Cu3Nb2 (I4/mmm); PET-OMat-S (machine-learned potential); volume per atom 15 Å³ per atom
GeMnN2 (P63/mmc); DFT (r2SCAN); bulk modulus 192 GPa
W3C (Pnma), on the lattice of Cr3C; DFT-LDA; mean density of states in a window of roughly ±0.4 eV centred on EF 0.391 states/eV per atom
Cd7MgSeTe7 (R3m); hybrid DFT (HSE06); theoretical smallest direct gap 1.362 eV
Co7Mo (P-6m2); DFT (r2SCAN) (remark: doubtful); min. optical phonon freq. at Γ (imag. as negative) 115.6 cm⁻¹
BiRbS2 (R-3m); WC; theoretical smallest direct gap 1.642 eV
BaCaCdSb2 (Cmc21); PBEsol+D3; me* 0.25 m_e
HfPt2Se5Te (P3m1), +0.75% biaxial strain in the (0001) plane; MS-B86bl; mean density of states in a window of roughly ±0.2 eV centred on EF 0.125 states/eV per atom
O6Pb2ScTa (P4/mbm), -2% uniaxial strain along [100]; hybrid DFT (HSE06); volume per atom 13 Å³ per atom
Cd7MgS6Se2 (P3m1); hybrid DFT (HSE06); volume per atom 26 Å³ per atom
NpRh2Ge2 (I4/mmm); DFT (PBEsol); a-axis lattice constant 4.048 Å; lattice parameter c 10.43 Å; density 11.43 g/cm^3; average nearest-neighbor distance 2.573 Å; shortest Np nearest-neighbour distance 3.125 Å; distance from Np to its farthest first-shell neighbor 3.300 Å
KLiZn3O4 (Cm); DFT (PBEsol); me* 0.28 m_e
L12 AlPt3, +1.6% biaxial strain in the (110) plane, other dimensions held; PBEsol+SOC; mean density of states in a window of roughly ±0.2 eV centred on EF 0.687 states/eV per atom; average band velocity magnitude at EF 3.433 10⁵ m/s
Bi4CsK2RbSr4 (I4mm), -0.8% biaxial strain in the (001) plane; PET-OMAD-S+D3(BJ) (machine-learned potential); strain energy per atom 0.495 meV per atom; average in-plane normal stress (+ tensile, − compressive) -0.226 GPa
Co4Fe3Si2 (P-3m1); DFT (PBEsol); formation enthalpy -0.4 eV per atom
ordered Rb0.5Na2.5As (Immm), -0.5% biaxial strain in the (010) plane; hybrid DFT (HSE06); theoretical band gap 0.3 eV
PtSi (Pmmn); DFT (PBEsol); mean density of states in a window of roughly ±0.4 eV centred on EF 0.268 states/eV per atom
cubic BaFeO3 (Pm-3m), -1.2% uniaxial strain along [001]; DFT (PBEsol); mean density of states in a window of roughly ±0.2 eV centred on EF 0.222 states/eV per atom; spin polarization around the Fermi energy -18.77 %; max. atomic spin moment ms 2.695 μ_B; strain energy per atom 1.126 meV per atom; uniaxial stress σ (positive in tension) -2.550 GPa
BaLaNbO6Zn (P1), -3% uniaxial strain along [001]; hybrid DFT (HSE06); theoretical smallest direct gap 4.869 eV
B3C2Gd2 (Cmmm), +1.5% uniaxial strain along [001], other dimensions held; r²SCAN-L; net spin moment 2.0 μB per atom
Li2ReI6 (P-31m); rVV10 (remark: not the ground state); min. optical phonon freq. at Γ (imag. as negative) 42.45 cm⁻¹
β-Li3N (P63/mmc), +3% shear strain between [11-20] and [1-100]; BLYP; direction-averaged hole mass mh (harmonic mean) 1.019 m_e; strain energy per atom 0.809 meV per atom; stress in shear 0.865 GPa
V2MoTe6 (C2/m); r²SCAN+D3(BJ); a-axis lattice constant 17.18 Å; b-axis length 3.551 Å; lattice parameter c 7.979 Å; density 7.099 g/cm^3; average nearest-neighbor distance 2.622 Å; conventional unit-cell parameter β 112.2 °
Cd6SSeTe8Zn4 (P1), -0.5% biaxial strain in the (001) plane; sX-LDA; theoretical smallest direct gap 1.322 eV